the gas-phase dissociation MgCp(SMe)⁺ → MgCp⁺ + SMe was studied in ωB97M-V//ωB97X-D3(BJ) (remark: not checked against measurements), where its energy change on dissociation at 0 K equals 1.70 eV. Within HSE06 on r2SCAN geometries, an In atom (bonded to 5 O; to 6 O without the defect; 2.92 Å from the defect) at interstitial H (charge -1; as H on metal; nearest metals Zn at 1.6 Å, Zn at 1.7 Å, In at 2.9 Å, In at 3.1 Å and Zn at 3.3 Å) in amorphous In-Ga-Zn oxide (In:Ga:Zn = 2:1:3) (remark: such values missed their lab check, which had only other elements; a learned potential made the glass; usually not the lowest form at this charge; the sign means little, as η is near 1) is found to have a ¹¹⁵In nuclear quadrupole coupling constant (C_Q) of -161 MHz. the gas-phase reaction Al(CH2CHCH2)I2 → Al(CH2CHCH)I + HI was studied in r2SCAN-D4//PBE0-D3(BJ) (remark: the same calculation in ωB97M-V missed its lab check on main-group barriers; the saddle lies below the separated products), where its activation enthalpy of an individual reaction step at 298 K equals 213.6 kJ/mol. Within HSE06 ΔSCF on r2SCAN geometries, F on O's site next to a vacancy of O in HfZrO4 in Pc (polar orthorhombic phase, Hf and Zr in alternate (001) planes, charge -3, on the O site with 2 Hf at 2.04 to 2.13 Å and 1 Zr at 2.17 Å and the O site with 2 Zr at 2.04 to 2.16 Å and 1 Hf at 2.13 Å, atom: O with 2 Hf at 2.06 to 2.17 Å and 2 Zr at 2.16 to 2.77 Å, 5.4 Å from the defect) (remark: such values missed their lab check) is found to have an oxygen 1s core-electron binding energy minus its value at the same site in the defect-free lattice of -0.90 eV and a ΔEB(O 1s) relative to the perfect-crystal O site average of -0.67 eV. The reaction Pt(MeCp)Me3 → C9H15Pt* + H* (dissociative adsorption) on Ir(111), with a quarter layer of O in fcc hollows (2×2) (1.02 nm² cell) was studied in r2SCAN+rVV10, where its Bader charge of reacting Ir (TS) equals 0.01 e, its Bader charge of reacting C (TS) equals -0.09 e and its Bader charge of reacting H (TS) equals 0.03 e. Within binary-encounter-Bethe (BEB) theory on Hartree-Fock orbitals with an ωB97M-V threshold, gaseous InMe2Et (name: ethyldimethylindium) (remark: not checked against measurements) is found to have a total electron-impact ionization cross section at 70 eV of 16.0 Å², a total electron-impact ionization cross section at 100 eV of 15.6 Å², a total electron-impact ionization cross section at 200 eV of 12.4 Å², a total electron-impact ionization cross section at 500 eV of 7.40 Å² and a total electron-impact ionization cross section at 1000 eV of 4.52 Å². Within RPBE, the Σ19 (331)[1-10] symmetric tilt grain boundary in rock-salt TaC (remark: not checked against measurements) is found to have a γGB of 1.813 J/m2. The removal of one surface atom as In(g) on initially clean InP(110) with 2.0 adsorbed HF molecules per nm² (surface unit cell of 1.47 nm²) was studied in RPBE//r2SCAN+rVV10 (remark: not checked against measurements; a rebuilt layer, which a real surface needn't reach; an upper bound), where its E_removal (easiest site found, any ligands from the surface) equals 3.47 eV. Within HSE06-D3(BJ)//r2SCAN+rVV10 with a ωB97M-V cluster correction, the reaction O-H* + GaMe3 → O-GaMe2* + CH4 (first ligand exchange) on amorphous SiO2 surface with 4.1 OH groups per square nanometer (1.45 nm² surface cell) (remark: r2SCAN+rVV10 missed its lab check on barriers; one patch of a glass that a learned potential made) is found to have an intrinsic activation energy (adsorbed state to transition state) of 0.47 eV, a ΔE‡ relative to separated reactants of -0.30 eV, a reverse barrier height measured from the adsorbed product state of 1.48 eV and an overall energy barrier including desorption (largest rise from any state to a subsequent one) of 0.47 eV. Within optB88-vdW//r2SCAN+rVV10, the reaction AlMe3 → AlMe2* + Me* (AlMe3 = trimethylaluminium) at a full inhibitor layer of bis(dimethylamino)dimethylsilane (bound by SiMe2(NMe2)2 → SiC6H17N2* + ½ H2; 1.9 per nm²), less one molecule per cell, on clean Ru(0001) (1.57 nm² surface unit cell) (remark: not checked against measurements; an unconfirmed saddle) is found to have an apparent barrier (transition state vs. separated reactants) of -1.79 eV. interstitial F in amorphous In-Ga-Zn oxide (In:Ga:Zn = 3:2:1) (charge -1, as a fluoride ion, with F bonded to In at 2.11 Å, Zn at 2.23 Å, In at 2.28 Å, Zn at 2.37 Å) was studied in DFT (r2SCAN) (remark: a learned potential made the glass), where its harmonic wavenumber of the highest localised defect vibration (host immobilised) equals 435 cm-1 and its q_Bader of that F equals -0.79 e. Within DFT (r2SCAN), an extra Co atom in amorphous Al2O3 (charge -1, mean over cells' lowest sites) (remark: a learned potential made the glass) is found to have a QTAIM charge of Co of -0.47 e and a total spin moment M_tot of 2 μB.